{"formula": "LuHOSe", "sg": "P21/m", "xc": "TASK", "remark": "doubtful", "hole mass (harmonic mean over directions) [m_e]": 0.802}
{"formula": "BaCa2ZnO4", "sg": "#65", "xc": "HLE17", "hole mass (harmonic mean over directions) [m_e]": 1.040}
{"formula": "BaSrBiBr", "sg": "#166", "xc": "r²SCAN", "remark": "doubtful", "hole mass (harmonic mean over directions) [m_e]": 3.033}
{"formula": "Rb2AcYTe4", "sg": "#10", "xc": "rMGGAC", "hole mass (harmonic mean over directions) [m_e]": 0.512}
{"formula": "LuTaO4", "sg": "I-4m2", "xc": "r²SCAN", "hole mass (harmonic mean over directions) [m_e]": 2.576}
{"formula": "Na2AgScCl6", "sg": "R-3", "xc": "r2SCAN+D3(BJ)-ATM", "hole mass (harmonic mean over directions) [m_e]": 1.710, "highest zone-centre vibration of the computed cell [cm⁻¹]": 293.1, "energy of mixing from Na3ScCl6 and Ag3ScCl6 in the R-3 structure [meV/atom]": 5.353}
{"formula": "Sr5BaO6", "sg": "#12", "xc": "LDA", "hole mass (harmonic mean over directions) [m_e]": 1.099}
{"formula": "Sr2Mn2OS2F2", "sg": "#139", "xc": "r²SCAN", "remark": "doubtful", "hole mass (harmonic mean over directions) [m_e]": 2.334}